formula, symmetry, case, functional, remark, result
cobalt metaphosphate, "P-31m, #162", -, TPSSh, not the ground state, net magnetic moment μ 0.33 Bohr magnetons per atom
RbZnP, "P-6m2, #187", -, PET-OMat-S (machine-learned potential), -, average volume per atom 27.0 Å^3/atom
NaSrP, "R-3m, #166", -, SOGGA, -, average volume per atom 29.0 Å^3/atom
ScRhPt2, "P4/mmm, #123", -1% uniaxial strain along [100], LDA, -, calculated energy band gap 0.00 eV